Ca3CuAl3Si2 (P-62m) / DFT-r2SCAN / calculated VBM–CBM gap 0.00 eV
monoclinic HfNbSi2CGe3 (Cm) / MACE-MPA-0 (machine-learned potential) / Hill shear modulus 18.24 GPa / Young's modulus (Voigt–Reuss–Hill average) 50.64 GPa / νH 0.388 / polycrystalline longitudinal elastic wave velocity vl 3.811 km s⁻¹ / S-wave velocity of the polycrystalline material 1.628 km s⁻¹ / elastic Debye temperature θD 213.8 K
tetragonal BaLaCuO4 (I4mm), +3% biaxial strain in the (001) plane, other dimensions held / DFT-PBEsol (remark: without LO-TO splitting) / top zone-centre optical mode 478 cm⁻¹
rhombohedral Ga2Al3 (R-3m) / DFT-HSE06 / calculated VBM–CBM gap 0.00 eV
Nb2VAl3 (C2/m) / DFT-HSE06 / formation energy from the elements -0.36 eV atom⁻¹
rhombohedral TiHf2Nb3C3 (R3) / DFT-PBEsol / formation energy from the elements -0.60 eV atom⁻¹
In4AlN5 (Imm2), +2.4% uniaxial strain along [010], other dimensions held / DFT-PBEsol / frequency of the lowest Γ-point optical mode (negative values denote imaginary frequencies) 80.40 cm⁻¹
BaCdOSe (P63mc), +1.5% biaxial strain in the (0001) plane, other dimensions held / DFT-r2SCAN / frequency of the lowest Γ-point optical mode (negative values denote imaginary frequencies) 38.72 cm⁻¹ / average ε∞ 4.935 / orientationally averaged refractive index in the long-wavelength limit 2.221 / optical anisotropy Δn (ne − no) -0.231
hexagonal NaAuC2 (P-6m2) / DFT-r2SCAN / atomic volume 21.5 Å³/atom
hexagonal ZrNi6P4 (P-6m2) / DFT-r2SCAN / density of states N(E) averaged over approximately EF ± 0.4 eV 0.549 states/eV per atom
Ca2CuZn3 (R-3m) / DFT-r2SCAN / phonon-induced electrical resistivity parallel to the basal plane at 300 K 15.27 μΩ-cm / phonon-limited resistivity along the c axis at 300 K 18.70 μΩ-cm / electron-phonon mass enhancement parameter λ 0.443 / conduction-electron mean free path at 300 K 7.493 nm
hexagonal KAgTe (P-6m2) / ωB97X / calculated lowest direct bandgap 5.414 eV
Co4HfNbSi4 (Cmmm), +0.8% uniaxial strain along [100] / DFT-HSE06 / calculated VBM–CBM gap 0.00 eV
rhombohedral Ti3Mo3Sb2 (R32) / DFT-r2SCAN / atomic volume 16.7 Å³/atom
Sn4SSe2Te (Pmm2) / DFT-HSE06 / atomic volume 28.5 Å³/atom
K2LiSb (R3m) / DFT-PBEsol / Hill shear modulus 8.44 GPa / Young's modulus (Voigt–Reuss–Hill average) 20.45 GPa / single-crystal elastic constant C11 36.68 GPa / single-crystal elastic constant C12 10.61 GPa / single-crystal elastic constant C13 5.67 GPa